DFT results

Calculations on adsorbed H2O on hydroxylated alpha-Al2O3(0001), 15.3 bridging OH/nm² (coverage 0.73 × 10¹⁴ cm⁻², molecular state) with HSE06-D3//r2SCAN+rVV10 (remark: not checked against measurements) yield an energy of adsorption, negative when adsorption is favorable of -0.68 eV.
Calculations on a surface Si atom (bonded to 3 N, and to Cl of the adsorbate; 0.2 Å below the adsorbate-free surface's top heavy atom) beside reacted SiMe3Cl (split into C3H8Si (on N and Si), H (on N) and Cl (on Si)) on clean (0001) surface of β-Si3N4 (θ = 0.67 nm⁻²) with HSE06 ΔSCF on r2SCAN+rVV10 geometries (remark: its lab check passed, but had no case like this; the surface is metastable, as it has a lower form; other products may be lower) yield a Si 2p3/2 binding energy (referenced to the vacuum level of the adsorbate-free surface, calibrated to one measured line) of 107.62 eV and a Si 2p3/2 chemical shift referenced to the substrate's own Si 2p3/2 line of 0.81 eV.
With LC-ωPBE-D3(BJ)/SMD//B3LYP-D4, we obtain for the breaking of the Si-O bond in a cluster model of SiO2, Si(OH)3-OSi(OH)3, by aqueous H2O2 along a pathway that preserves the latter's O-O bond (associative attack at 1 molar etchant, with 3 more water molecules included explicitly) (remark: this method missed its lab check; the change with temperature is unreliable) a log10(k_Eyring/s⁻¹) per bond at 80 °C with 1 mol/L etchant of -0.8.
With transition-state theory on rev-vdW-DF2//r2SCAN+rVV10, we obtain for bis(cyclopentadienyl)ruthenium adsorbed on W(110) (clean surface) (surface cell area 1.13 nm², p = 10 Pa) (remark: this method missed its lab check on desorption; crowded by its periodic images; the adsorbed molecule has a nearly broken bond) a log₁₀ of the equilibrium fractional surface coverage of the undissociated molecule at 250 °C, reactions excluded of 0.0.
With DFT (r2SCAN), we obtain for Ru in bcc Mo at the Σ = 3 symmetric tilt boundary, GB plane (111), rotation axis [1-10] (interstitial site of lowest energy, 1 impurity atom per 0.69 nm²) (remark: this method missed its lab check) an E_seg vs. substitutional solute in bulk Mo (E_seg < 0: segregation favored) of -0.19 eV.
With DFT (r2SCAN), we obtain for RuAl (CsCl prototype), Σ5 (210)[001] symmetric tilt GB, Si on Ru site (solute concentration at the boundary of 1 atom/1.19 nm²) (remark: not checked against measurements) a minimum segregation energy over all sites, relative to a substitutional site in bulk RuAl (negative if bound) of -2.33 eV.
With DFT (r2SCAN), we obtain for interstitial N in indium gallium zinc oxide [R3m] a nearest-neighbour N–O distance, charge state +3 of 1.25 Å, a nearest-neighbour N–O distance, charge state +2 of 1.35 Å, a nearest-neighbour N–O distance, charge state +1 of 1.28 Å and a nearest-neighbour N–O distance, charge state 0 of 1.34 Å.
Calculations on an adsorbed Ti atom on the Si termination of C49 TiSi2(021) (bulk-terminated surface) with RPBE (remark: the same calculation in r2SCAN missed its lab check on pure metals' adatoms; a lower path may exist; uses lower magnetic states in which it wasn't relaxed; another, rearranged cut of this plane is lower; this ideal face wouldn't be stable in equilibrium) yield a diffusion barrier Em perpendicular to [100] of 1.64 eV and a ΔEf + ΔEm for diffusive transport perpendicular to [100], stoichiometric crystal at 300 °C of 2.93 eV.